cubic Co (space group Fm-3m), free-standing [110] NW (diameter 0.61 nm), 7 atoms per repeat
functional: RPBE on rescaled PBEsol geometries
remark: a lower magnetic state may have been missed
maximum atomic magnetic moment: 1.86 μB
lowest signed atom-resolved magnetic moment (positive along the largest moment): 1.74 μB
Σμ_i over all atoms in the 7-atom cell: 12.86 μB

cubic RuAl (space group Pm-3m), free-standing [100] NW (diameter 0.58 nm), 6 atoms per repeat, as Al3Ru3
functional: PBEsol on rescaled r2SCAN geometries
maximum atomic magnetic moment: 0.36 μB
lowest signed atom-resolved magnetic moment (positive along the largest moment): -0.01 μB
Σμ_i over all atoms in the 6-atom cell: 0.97 μB